## Cu4TiSiSe2Te4 (Cm)
DFT (PBEsol) results
remark: doubtful: the cell and its end members may not have kept one structure
energy relative to the composition-weighted average of Cu2TiSeTe2 and Cu2SiSeTe2 in their Cmc21 forms: 66.05 meV/atom

## V5Cr4 (I4/mmm)
PET-MAD-S 1.6 (machine-learned potential) results
V/N: 12.5 Å³/atom